Computed values

Within ωB97X-D3(BJ), the gas-phase ligand exchange WBr5 + SiH(CH3)3 → WHBr4 + SiBr(CH3)3 is found to have a molar reaction entropy ΔrS at T = 298 K and p = 1 bar of 9.2 J/(mol K) and a zero-point energy difference (products minus reactants) of 1.1 kJ/mol.
Within ωB97X-D3(BJ), the gas-phase protolysis Al(CH3O)(CH3)Cl + CH3OH → Al(CH3O)2Cl + CH4 is found to have a molar reaction entropy ΔrS at T = 298 K and p = 1 bar of -33.9 J/(mol K) and a zero-point energy difference (products minus reactants) of 0.1 kJ/mol.
Within ωB97X-D3(BJ), the gas-phase oxidative addition Ru(chd)(CO)2 + GeH4 → RuH(GeH3)(chd)(CO)2 (chd: 1,3-cyclohexadiene) (remark: a species has a lower, rearranged form) is found to have a molar reaction entropy ΔrS at T = 298 K and p = 1 bar of -155.0 J/(mol K) and a zero-point energy difference (products minus reactants) of 7.7 kJ/mol.
the protolytic cleavage of a ligand from NbBr5 by (CH3)2NNH2 yielding Nb(CH3N(CH3)NH)Br4 and HBr in the gas phase was studied in ωB97X-D3(BJ), where its molar reaction entropy ΔrS at T = 298 K and p = 1 bar equals -24.8 J/(mol K) and its zero-point energy difference (products minus reactants) equals -12.4 kJ/mol.